Computed values

crystal	space group	system	functional	result
GaSbSeTe2	Imm2, orthorhombic	+0.5% uniaxial strain along [001]	PBEsol	longest Ga bond length in the first coordination shell 2.998 angstrom; mean transverse strain ε_trans -0.160 %
InGaSeTe	Fmmm, orthorhombic	+0.75% biaxial strain in the (001) plane	r2SCAN	longest Ga bond length in the first coordination shell 2.652 angstrom; lattice strain perpendicular to the (001) planes -0.514 %
Ga3AlAs4	Pmm2	+2% biaxial strain in the (100) plane	PBEsol	longest Ga bond length in the first coordination shell 2.492 angstrom; lattice strain perpendicular to the (100) planes -1.030 %
InGaAsSb	Pmm2, orthorhombic	+2.4% biaxial strain in the (001) plane	PBE	longest Ga bond length in the first coordination shell 2.703 angstrom; lattice strain perpendicular to the (001) planes -2.303 %
GaAl2N3	C222, orthorhombic	at 5 GPa	r2SCAN	longest Ga bond length in the first coordination shell 1.938 angstrom; ΔV/V_0 -2.279 %
ordered In0.5Ga0.5Se	I222, orthorhombic	+3.6% biaxial strain in the (001) plane	r2SCAN	longest Ga bond length in the first coordination shell 3.457 angstrom; lattice strain perpendicular to the (001) planes -2.583 %
Ni2GaAs	Pmc21	+2% biaxial strain in the (001) plane	PBEsol	longest Ga bond length in the first coordination shell 2.529 angstrom; lattice strain perpendicular to the (001) planes -2.324 %
GaAlO3	Cm	+2% biaxial strain in the (100) plane	PBEsol	longest Ga bond length in the first coordination shell 2.078 angstrom; lattice strain perpendicular to the (100) planes -2.327 %